Compound; System; Functional; Remark; Result
Si(001)(2×1)-Cl; band of the rock of GeH3 bonded to Ge (2 modes per cell) at the reacting site after the step GeH4(g) + Cl* → GeH3* + HCl(g) (at a surface Ge atom next to Si), 2.4 nm² per periodic cell; DFT-PBEsol; "not checked against measurements; the product may have lower forms; rough, from few k-points"; in-plane infrared intensity I_x + I_y per cell 24 km/mol
a-SiO2 surface at a coverage of 4.1 OH/nm²; "band of the skeletal bend at C bonded to two C and Si (mixed with the C-C stretch of CH bonded to two C; Si-C stretch of C bonded to two C and Si; one mode per cell) at the reacting site after the step O-H* + SiPh(OMe)3 → O-SiPh(OMe)2* + MeOH, 1.5 nm² per periodic cell"; r2SCAN+rVV10; "not checked against measurements; one small patch, and a learned potential made the glass; the product may have lower forms"; integrated IR absorption intensity per cell, polarised along the surface normal 14 km/mol